Simulation summary

With GGA-PBEsol, we obtain for Al substituting for Cd in BeCdGe2As4 in I-4 (1 in 5) a ΔE_sub of -0.3 eV.
With r²SCAN, we obtain for a Hg-on-Ga substitution (Hg_Ga) (5-fold site) in La2Pt4Ga3Si in C222, orthorhombic (1-in-9 replacement) a ΔE_sub of 1.3 eV.
With LDA, we obtain for Tl substituting for Al in Ca2Ni3AlSi4 in P-4m2 (1 in 4) (remark: doubtful: it includes the strain energy of another functional's geometry) a ΔE_sub of 1.7 eV.
With vdW-DF-C09, we obtain for a Ga-on-B substitution (Ga_B) in BaIr2BP in I4mm, tetragonal (1-in-5 replacement) (remark: doubtful: it includes the strain energy of another functional's geometry) a ΔE_sub of -0.1 eV.
Calculations on a Ga-on-Zn substitution (Ga_Zn) in antiperovskite Fe3ZnC (1-in-8 replacement) with r²SCAN yield a ΔE_sub of -0.3 eV.
Calculations on a Co-on-In substitution (Co_In) in In6Ga2PtO8 in Fm-3m, cubic (1-in-12 replacement) with GGA-PBEsol yield a ΔE_sub of 2.9 eV.
With PET-OMat-S (machine-learned potential), we obtain for Sr substituting for Ca in CaCo3Ga2 in P6/mmm (1 in 6) a ΔE_sub of 0.5 eV.
Calculations on a Mg-on-Sn substitution (Mg_Sn) in Ag6SnSb in P4/mmm, tetragonal (1-in-4 replacement) with LDA (remark: doubtful: it includes the strain energy of another functional's geometry) yield a ΔE_sub of -0.7 eV.
With GGA-PBEsol, we obtain for an Y-on-Sr substitution (Y_Sr) (site 1 of 2) in Sr2Bi2O7 in Imma, orthorhombic (1-in-8 replacement) a ΔE_sub of -2.5 eV.
Calculations on a Co-on-Si substitution (Co_Si) in ZrNi2Si2 in I4/mmm, tetragonal (1-in-10 replacement) with SevenNet-0 (machine-learned potential) yield a ΔE_sub of 1.6 eV.
Calculations on a Bi-on-Sn substitution (Bi_Sn) in ordered PbSnSe1.5Te0.5 in Pmmm, orthorhombic (1-in-8 replacement) with r²SCAN (remark: doubtful) yield a ΔE_sub of 0.6 eV.
Calculations on a Sc-on-W substitution (Sc_W) in ε-Fe2N-type tungsten hemicarbide (1-in-18 replacement) with vdW-DF-C09 (remark: doubtful: it includes the strain energy of another functional's geometry) yield a ΔE_sub of -1.6 eV.
With LDA, we obtain for a Ge-on-Se substitution (Ge_Se) in Ag3NO3Se in R3c, rhombohedral (1-in-4 replacement) (remark: doubtful: it includes the strain energy of another functional's geometry) a ΔE_sub of -2.5 eV.
With GGA-PBEsol, we obtain for a S-on-P substitution (S_P) in ordered MgSnP0.5As1.5 in C2, monoclinic (1-in-4 replacement) a ΔE_sub of -0.4 eV.
With HSE, we obtain for an Y-on-U substitution (Y_U) in U2Co2In in P4/mbm, tetragonal (1-in-12 replacement) (remark: doubtful: it includes the strain energy of another functional's geometry) a ΔE_sub of -1.5 eV.
With r2SCAN+D3(BJ), we obtain for an Al-on-Ag substitution (Al_Ag) in delafossite silver indium oxide in R-3m, rhombohedral (1-in-16 replacement) (remark: doubtful) a ΔE_sub of -1.4 eV.
With vdW-DF3-opt1, we obtain for an I-on-Te substitution (I_Te) (site 1 of 3) in TiSn3S4Te4 in Cm, monoclinic (1-in-8 replacement) (remark: doubtful: it includes the strain energy of another functional's geometry) a ΔE_sub of -1.0 eV.
With GGA-PBEsol, we obtain for a Sb-on-Ga substitution (Sb_Ga) in GaN (gallium mononitride) (1-in-18 replacement) a ΔE_sub of 4.4 eV.
With r²SCAN, we obtain for As substituting for Se in Mo2SeTe3 in P2/m (1 in 4) (remark: doubtful: it includes the strain energy of another functional's geometry) a ΔE_sub of 1.4 eV.
Calculations on a Sb-on-P substitution (Sb_P) in AgZnPO4 (silver zinc phosphate) in I-4, tetragonal (1-in-5 replacement) with GGA-PBEsol yield a ΔE_sub of 4.9 eV.
With LDA, we obtain for an As-on-Si substitution (As_Si) (site 2 of 2) in 4H-carborundum (1-in-16 replacement) a ΔE_sub of 3.5 eV.
With r2SCAN+D3(BJ), we obtain for an I-on-S substitution (I_S) in Zr3SSe4Te in P3m1, trigonal (1-in-4 replacement) a ΔE_sub of 1.0 eV.
Calculations on a Zr-on-Hf substitution (Zr_Hf) in Ba2HfSe4 in P21/m, monoclinic (1-in-4 replacement) with HSE (remark: doubtful: it includes the strain energy of another functional's geometry) yield a ΔE_sub of 0.0 eV.
With PET-OMat-S (machine-learned potential), we obtain for Al substituting for Ni (site 1 of 2) in Zr2Ni2P3 in P-1 (1 in 8) a ΔE_sub of 1.0 eV.
With GGA-PBEsol, we obtain for a Sn-on-Ga substitution (Sn_Ga) in Zr3Ru4Ga in R-3m, rhombohedral (1-in-4 replacement) a ΔE_sub of 0.0 eV.
With GGA-PBEsol, we obtain for Se substituting for O (site 2 of 2) in NaZnSO4F in C2/c (1 in 16) a ΔE_sub of 3.5 eV.
With GGA-PBEsol, we obtain for Re substituting for Zr in ZrV2O7 in Pa-3 (1 in 4) (remark: doubtful) a ΔE_sub of 6.1 eV.
Calculations on Si substituting for Bi in Ba2LuBiO6 in C2/m (1 in 4) with GGA-PBEsol yield a ΔE_sub of -3.0 eV.
Calculations on a Se-on-O substitution (Se_O) in SrCu2O4 in I41/a, tetragonal (1-in-16 replacement) with r2SCAN+rVV10 yield a ΔE_sub of 3.0 eV.
With r2SCAN+D3(BJ), we obtain for a Cl-on-Se substitution (Cl_Se) (site 1 of 4) in 4H-niobium(IV) selenide (1-in-24 replacement) a ΔE_sub of -1.0 eV.
With r²SCAN, we obtain for an In-on-Si substitution (In_Si) in Nb4SiC2 in Cmcm, orthorhombic (1-in-6 replacement) a ΔE_sub of 2.1 eV.
Calculations on Sn substituting for Si (site 1 of 2) in two-layer pseudowollastonite (CaSiO3) in C2/c (1 in 6) with r2SCAN+rVV10 yield a ΔE_sub of 5.6 eV.